| crystal | space group | method | energy of formation [eV per atom] |
|---|---|---|---|
| Cu2GaAlO4 | C2/m | DFT (PBEsol) | -1.72 |